With r2SCAN+rVV10//rev-vdW-DF2, we obtain for the reaction Ni(CO)4* → Ni(CO)3* + CO* on Al/Ni-terminated NiAl(110) precovered with 4.3 C2H5 per nm² (0.94 nm² cell) (remark: the same calculation in rev-vdW-DF2 missed its lab check on clean surfaces' barriers; the layer rearranges into a higher form than its reference, and a lower one may exist; any barrier to entering the layer is left out) an apparent activation energy relative to the gas-phase reactant of -1.86 eV.

With optB88-vdW//rev-vdW-DF2, we obtain for the reaction Ru(cod)(CO)3* → Ru(CO)3* + cod* on Ru(0001) precovered with 1.3 cod per nm² (1.59 nm² cell, cod: 1,5-cyclooctadiene) (remark: the same calculation in rev-vdW-DF2 missed its lab check on clean surfaces' barriers; only an estimate, as no saddle converged) an apparent activation energy relative to the gas-phase reactant of -1.19 eV and a TS energy shift, covered minus clean surface, gas-referenced of 0.53 eV.

With RPBE//rev-vdW-DF2, we obtain for AlH₃(N(CH₃)₃)(a) → AlH₃(a) + N(CH₃)₃(a) over Rh (111) at a F precoverage of 9.9 per nm² (1.01 nm² surface supercell) (remark: any barrier to entering the layer is left out) an apparent activation energy relative to the gas-phase reactant of 0.23 eV.

With r2SCAN+rVV10//rev-vdW-DF2, we obtain for the fragmentation of adsorbed SiH₃N(CH₃)₂ into adsorbed SiH₂N(CH₃)₂ and one hydrogen adatom on the Si-terminated (111) face of C54 TiSi₂ precovered with chlorine at an areal density of 10.3 atoms/nm² (1.36 nm² surface supercell) (remark: the same calculation in rev-vdW-DF2 missed its lab check on clean surfaces' barriers; the layer has a lower arrangement that the search missed; the surface itself rearranges; counts from the reactant's rearranged layer; the top may be too high, as its layer is in a higher form than the reactant's; may include a further rebuilding of the surface) an apparent activation energy relative to the gas-phase reactant of 1.15 eV.

With r2SCAN+rVV10//rev-vdW-DF2, we obtain for the reaction Ir(cod)(Cp)* → Ir(Cp)* + cod* on Ir(211) precovered with 5.5 H per nm² (1.82 nm² cell, cod: 1,5-cyclooctadiene) (remark: the same calculation in rev-vdW-DF2 missed its lab check on clean surfaces' barriers; the barrier may be far too high, as the path may not begin at the reactant's lowest pose; DFT didn't follow the whole path) an apparent activation energy relative to the gas-phase reactant of -0.89 eV.

With optB88-vdW//rev-vdW-DF2, we obtain for the elementary step HCOOH* → HCO* + OH* on Mo(110) at an I precoverage of 5.3 nm⁻² (1.12 nm² surface supercell) (remark: the same calculation in rev-vdW-DF2 missed its lab check on clean surfaces' barriers; the layer rearranges into a higher form than its reference, and a lower one may exist; any barrier to entering the layer is left out) an apparent activation energy relative to the gas-phase reactant of -0.56 eV.

With rev-vdW-DF2, we obtain for SiH₄(a) → SiH₃(a) + H(a) on Si-terminated t-MoSi₂(112) predosed to a coverage of 9.7 F atoms/nm² (1.24 nm² surface supercell) (remark: this method missed its lab check on clean surfaces' barriers; the barrier may be too high, as the path starts above the reactants' lowest state; the surface itself rearranges; the layer rearranges into a higher form than its reference, and a lower one may exist; may include a further rebuilding of the surface) an apparent activation energy relative to the gas-phase reactant of 0.77 eV and a TS energy shift, covered minus clean surface, gas-referenced of 0.54 eV.

Calculations on the reaction Co(Me-amd)2* → Co(CH3NC(CH2)NCH3)(Me-amd)* + H* on Si-terminated CoSi2(111) precovered with 2.7 N(CH3)2 per nm² (1.49 nm² cell, Me-amd: N,N'-dimethylacetamidinate) with rev-vdW-DF2 (remark: this method missed its lab check on clean surfaces' barriers) yield an apparent activation energy relative to the gas-phase reactant of -2.32 eV and a TS energy shift, covered minus clean surface, gas-referenced of 1.10 eV.